Calculated properties

- alpha-quartz SiO2 (space group P3221), C on Si's site next to interstitial H, charge 0, spin 1/2, about C1 symmetry, nucleus: H with 1 O at 0.96 Å, part of the defect, 2.52 Å from the atom with the most spin: hybrid DFT (HSE06) (remark: this charge is never the stable one) smallest-magnitude principal value of the ¹H hyperfine tensor -2.35 MHz, ¹H principal hyperfine coupling constant (intermediate in magnitude) -3.32 MHz, ¹H principal hyperfine coupling constant (largest in magnitude) 5.21 MHz
- three-coordinated Si dangling-bond site (all three neighbours Si) near the interface of HfO2/SiO2 on a Si(001) substrate, 0.6 Å into the Si from interface 4, the lower (001) face of Si against SiO2, total charge 0, reaction: Si-H → H in one of that atom's back bonds: hybrid DFT (HSE06) (remark: one path at one site in one model; this method missed its lab check) forward energy barrier 1.51 eV, reverse reaction barrier 0.20 eV, reaction energy 1.31 eV
- near-interface oxygen vacancy in a-HfO2/a-InGa3Zn2O8, 0.7 Å into the amorphous InGa3Zn2O8 from interface 1, total charge 0, reaction: the O vacancy + H2 → 2 H on its cations: DFT (r2SCAN) (remark: one path at one site in one model; an end point may not be fully relaxed; the products have a lower arrangement; not checked against measurements) reaction energy 1.00 eV
- gas-phase reaction CdEt → Cd + Et: a collision-limit estimate on ωB97M-V//PBE0-D3(BJ) (remark: not checked against measurements) common logarithm of an upper bound on the high-pressure-limit rate constant in s⁻¹ at 200 °C 12.7
- monoclinic ZrO2(-111), hydroxylated (4.5 bridging OH per nm²), reaction [C2H5O]* + HfCl4 → Cl* + [C2H5O]HfCl3* at a full inhibitor layer of ethanol (bound by EtOH + OH* → C2H5O* + H2O; 4.5 per nm²), 1.33 nm² cell, gas at 10 Pa: transition-state theory on rev-vdW-DF2//r2SCAN+rVV10 (remark: not checked against measurements; from a constrained structure, not a true saddle; with estimated vibrations) log10 of the rate constant from the adsorbed state in s⁻¹ at 250 °C 11.0, log10 of the reactive sticking probability at 250 °C -3.3
- Ga2O3 in the amorphous phase, O atom (bonded to 3 Ga at 1.84 to 1.93 Å), defect-free, quenched sample 3: LAK on r2SCAN geometries (remark: such values missed their lab check; a learned potential made the glass) ¹⁷O quadrupolar coupling constant C_Q 4.84 MHz
- one added water molecule (whole or as two hydroxyls) in amorphous Ga-Zn oxide (Ga:Zn = 1:5), at a site beside a void where it rests at charge 0 as two hydroxyls, with O bonded to Zn at 2.01 Å, Zn at 2.05 Å, Zn at 2.09 Å, and O bonded to Ga at 1.94 Å, Zn at 2.07 Å, Zn at 2.12 Å: DD-PBE0 (remark: a learned potential made the glass; not checked against measurements, and a related check on crystals missed; one site in one model; includes a lasting rearrangement of the glass) total energy of the two-hydroxyl configuration minus that of the molecular configuration -0.38 eV
- reaction Ru(EtCp)(dmpd)* → Ru(cyclo[C(CHCH3)CHCHCHCH])(dmpd)* + H* on Ru(0001), dmpd: 2,4-dimethylpentadienyl: rev-vdW-DF2 (remark: this method missed its lab check; an adsorbed state has a lower form, perhaps behind a barrier) barrier height from the adsorbed reactant to the transition state 0.31 eV
- gas-phase CoOF2 fragmenting into CoF2 and atomic oxygen: r2SCAN-D4//ωB97X-D3(BJ) (remark: not checked against measurements) energy required to break the bond at T = 0 K 3.02 eV
- In-Ga-Zn oxide (amorphous, 1:1:2 metal atomic ratio), Ga atom (bonded to 5 O at 1.86 to 2.00 Å), defect-free, quenched sample 3: r2SCAN with semicore states (remark: such values missed their lab check; a learned potential made the glass; the sign means little, as η is near 1) ⁷¹Ga C_Q -19.6 MHz
- isolated F⁰–Zn⁰ atom pair, lowest electronic state found, head-on collision, by centre-of-mass energy: scalar-relativistic r2SCAN (remark: not checked against measurements) r_min at 1 eV 1.358 angstrom, r_min at 3 eV 1.303 angstrom, r_min at 10 eV 1.185 angstrom, r_min at 30 eV 1.025 angstrom, r_min at 100 eV 0.806 angstrom, r_min at 300 eV 0.592 angstrom
- gas-phase dissociative electron attachment e⁻ + W(vinyl)F5 → W(vinyl)F4⁻ (rearranged) + F: PBE0-D3(BJ)//ωB97X-D3(BJ) (remark: not checked against measurements; a ground state's spin is unsure) thermochemical onset at 0 K 1.81 eV
- Al–Gd co-doped polar o-phase ZrO2 (Pca2_1) with Al on 6.25% and Gd on 6.25% of cation sites, compensated by vacancies on 3.12% of O sites, stress-free, one quasi-random Zr28Al2Gd2O62 cell: hybrid DFT (HSE06) (remark: not checked against measurements; a more distorted form of the stress-free polar phase is lower) bulk modulus (Voigt–Reuss–Hill average) 174 GPa, G_VRH 79 GPa
- adsorbed SiH3 on silicon-terminated MoSi2(10-11) (hexagonal polymorph): rev-vdW-DF2 (remark: some starts fell apart, so it may be short-lived) net atoms-in-molecules (AIM) charge of the adsorbate -0.15 e, change in work function due to adsorption of one adsorbate per 1.07 nm² -0.21 eV, maximum harmonic vibrational wavenumber of the adsorbate 2131 cm-1
- P21/c monoclinic phase of HfO2 with Sn dopants occupying 37.5% of cation sites, stress-free, one quasi-random Hf20Sn12O64 cell: r2SCAN+rVV10 (remark: the monoclinic phase is strongly distorted) mean Z* of Sn 4.39 e, mean Z* of Hf 5.18 e, mean Z* of O -2.44 e
- MgZn2-type Re2Sc, r2SCAN structure: DFT (PBEsol) resistivity–mean free path product for transport along a, constant-λ approximation 13.8 ×10⁻¹⁶ Ω m², c-axis ρ₀λ figure of merit in the constant-mean-free-path approximation 9.69 ×10⁻¹⁶ Ω m², ρλ product (constant mean free path, from the direction-averaged conductivity) 12.1 ×10⁻¹⁶ Ω m²